DFT results

PrUO₄ in R3̄m, rhombohedral; r2SCAN+U; total magnetization excluding 4f moments: 0.00 μB per formula unit
SrCaPt8B2 in P6/mmm; r²SCAN; mean net atomic charge of Sr from Bader analysis: 1.46 e; mean net atomic charge of Ca from Bader analysis: 1.47 e; mean net atomic charge of Pt from Bader analysis: -0.46 e; mean net atomic charge of B from Bader analysis: 0.37 e